{"compound": "Al4Pt11Sn", "space_group": "P4/mmm, no. 123", "system": "middle pair", "method": "SOGGA", "DOS within ~0.4 eV of E_F [states/eV per atom]": 0.251}
{"compound": "AlHg2KS4 (001) surface", "space_group": "I222, no. 23", "system": "12.7 Å film", "method": "HSE06", "E_vac − E_VBM [eV]": 6.67}
{"compound": "YLa3O6", "space_group": "R-3, no. 148", "method": "DD-r²SCANH", "calculated widest gap in the density of states around E_F [eV]": 6.372, "calculated HOMO-LUMO energy gap ΔE_HL [eV]": 6.372}
{"compound": "CN5H4Cl", "space_group": "Cc, no. 9", "system": "Te incorporated on the Cl sublattice (Te(Cl)), 1 in 4", "method": "rMS-RPBEl", "remark": "doubtful: it includes the strain energy of another functional's geometry", "energy of substitution [eV]": 2.83}
{"compound": "Nb5Se4 (001) surface", "space_group": "I4/m, no. 87", "system": "5.1 Å film", "method": "PBEsol", "specific surface energy [J/m2]": 1.52}
{"compound": "Sn2Cu3PdCo2", "space_group": "Fmmm, no. 69", "method": "PBEsol", "average volume per atom [Å3/atom]": 13.5}
{"compound": "Ga3Pd2Y3Ge (10-10) surface", "space_group": "P-62m, no. 189", "system": "19.1 Å film", "method": "PBEsol", "DOS within ~0.2 eV of E_F [states/eV per atom]": 0.452}
{"compound": "SrO2", "space_group": "C2/c", "system": "(010) surface, 3.8 Å film", "method": "HISS", "E_vac − E_VBM [eV]": 6.23}
{"compound": "SnMg2Cs4Si", "space_group": "Amm2, no. 38", "method": "BEEF-vdW", "compression modulus [GPa]": 10}
{"compound": "AgCu5Ti4", "space_group": "Cmmm, no. 65", "method": "r2SCAN", "DOS within ~0.4 eV of E_F [states/eV per atom]": 0.634, "spin polarization ratio near the Fermi energy [%]": 1.76, "largest local magnetic moment (spin contribution) [μB]": 0.567}
{"compound": "Ru4TiSi2Ge", "space_group": "Pmmm, no. 47", "method": "r2SCAN", "Voigt–Reuss–Hill shear modulus [GPa]": 104.1, "Hill-averaged Young's modulus [GPa]": 274.8, "mixing energy relative to TiRu4Si3 and TiRu4Ge3 in the Pmmm structure [meV per atom]": 12.15, "ν_H": 0.320, "longitudinal sound speed in the polycrystalline material [km s⁻¹]": 6.562, "isotropic aggregate V_S [km s⁻¹]": 3.374}
{"compound": "YZn2Ga", "space_group": "P63/mmc", "system": "(10-10) surface, 7.4 Å film", "method": "HSE06", "remark": "doubtful: it includes the strain energy of another functional's geometry", "specific surface energy [J/m2]": 1.32}
{"compound": "CoRuMoSi3", "space_group": "R3m, no. 160", "system": "As incorporated on the Si sublattice (As(Si)) (next to 4 Co and 6 Si), 1 in 18", "method": "HSE06", "remark": "doubtful: the cell isn't fully relaxed", "DOS within ~0.4 eV of E_F [states/eV per atom]": 0.245}
{"compound": "GaZn3Ca", "space_group": "I4mm, no. 107", "system": "Sn incorporated on the Ga sublattice (Sn(Ga)), 1 in 5", "method": "HSE06", "DOS within ~0.4 eV of E_F [states/eV per atom]": 0.332}
{"compound": "NbMoN", "space_group": "P4/nmm", "system": "(110) surface, 8.7 Å film", "method": "HSE06", "remark": "doubtful: it includes the strain energy of another functional's geometry", "specific surface energy [J/m2]": 2.47}
{"compound": "FeInZn3O6", "space_group": "R3m, no. 160", "system": "neutral vacant O site (Va(O)) (site 5 of 6), 33-atom cell", "method": "PBEsol", "remark": "not the ground state", "average outward displacement of the defect's nearest neighbors [Å]": -0.108, "maximum atomic displacement in the host lattice [Å]": 0.244}
{"compound": "Ga2Zn3Ge3N8", "space_group": "P-4, no. 81", "method": "PET-OMat-S (machine-learned potential)", "ΔE_f [eV atom⁻¹]": -0.28}
{"compound": "Ni2SmB2C (100) surface", "space_group": "I4/mmm, no. 139", "system": "7.2 Å film", "method": "HSE06", "calculated band gap [eV]": 0.00}
{"compound": "LiLuSTe", "space_group": "P3m1", "system": "(11-20) surface, 12.2 Å film", "method": "HSE06", "specific surface energy [J/m2]": 0.56}
{"compound": "GaInSb2 (110) surface", "space_group": "Pmn21, no. 31", "system": "8.7 Å film", "method": "PBEsol", "E_vac − E_CBM [eV]": 4.14}
{"compound": "CaGa4O7", "space_group": "C2/c", "method": "SevenNet-0 (machine-learned potential)", "ΔE_f [eV atom⁻¹]": -2.13}
{"compound": "Mo5Se8Te2", "system": "neutral vacant Se site (Va(Se)) (site 7 of 8) in a sheet, 30-atom cell", "method": "HSE06@PBE", "E_vac − E_CBM [eV]": 3.96}
{"compound": "Hf4NO", "space_group": "P21/c, no. 14", "method": "HSE06", "calculated band gap [eV]": 0.00}
{"compound": "GeAs2Te4", "space_group": "R-3m, no. 166", "system": "I incorporated on the Te sublattice (I(Te)) (6-fold site), 1 in 16", "method": "r2SCAN", "calculated widest gap in the density of states around E_F [eV]": 0.396, "calculated HOMO-LUMO energy gap ΔE_HL [eV]": 0.000}